ErTl (Pm-3m) was studied in r2SCAN meta-GGA, where its reflectance at 450 nm equals 66 %, its reflectance at 550 nm equals 63 %, its reflectance at 633 nm equals 62 % and its reflectance at 650 nm equals 61 %.